Simulation summary

| Crystal | Space group | Theory | Remark | Result |
|---|---|---|---|---|
| NpEr<sub>2</sub>Cs<sub>3</sub>S<sub>6</sub> | C2/m, monoclinic | r2SCAN+rVV10 | 4f levels left out | formation energy E<sub>f</sub> calculated with spin–orbit coupling (SOC) -2.068 eV atom⁻¹ |
| Pa4ErO10 | #87 | r2SCAN | - | formation energy E<sub>f</sub> calculated with spin–orbit coupling (SOC) -3.946 eV atom⁻¹; N(E<sub>F</sub>) with SOC 0.62 per eV per atom |
| HoPaN2Se | I4mm | r2SCAN | 4f levels left out | formation energy E<sub>f</sub> calculated with spin–orbit coupling (SOC) -2.071 eV atom⁻¹ |
| PuCm<sub>6</sub>O<sub>12</sub> | R-3, rhombohedral | r2SCAN | - | formation energy E<sub>f</sub> calculated with spin–orbit coupling (SOC) -3.439 eV atom⁻¹; N(E<sub>F</sub>) with SOC 0.42 per eV per atom |
| PaPrBa<sub>2</sub>O<sub>6</sub> | P2<sub>1</sub>/c, monoclinic | r2SCAN | 4f levels left out | formation energy E<sub>f</sub> calculated with spin–orbit coupling (SOC) -3.553 eV atom⁻¹ |
| PaPmSe<sub>4</sub> | C2/m, monoclinic | r2SCAN+rVV10 | 4f levels left out | formation energy E<sub>f</sub> calculated with spin–orbit coupling (SOC) -1.762 eV atom⁻¹ |
| TmPaN2Se | I4mm | r2SCAN | 4f levels left out | formation energy E<sub>f</sub> calculated with spin–orbit coupling (SOC) -2.072 eV atom⁻¹ |
| Rb4Sm3PuS8 | R-3m | r2SCAN+rVV10 | 4f levels left out | formation energy E<sub>f</sub> calculated with spin–orbit coupling (SOC) -2.099 eV atom⁻¹ |
| PuPbTl<sub>2</sub>Se<sub>4</sub> | P2/m, monoclinic | r2SCAN+rVV10 | - | formation energy E<sub>f</sub> calculated with spin–orbit coupling (SOC) -0.897 eV atom⁻¹; N(E<sub>F</sub>) with SOC 0.16 per eV per atom |
| Au4InBi | F-43m | r2SCAN | - | formation energy E<sub>f</sub> calculated with spin–orbit coupling (SOC) 0.002 eV atom⁻¹ |
| NpNiTbO<sub>6</sub> | P-31c, trigonal | r2SCAN+U | 4f levels left out | formation energy E<sub>f</sub> calculated with spin–orbit coupling (SOC) -2.808 eV atom⁻¹ |